Computed values

V4O7 in P-1 (transition: Curie) was studied in r²SCAN+U linear response, where its spin-wave bandwidth (linear response) equals 243 meV.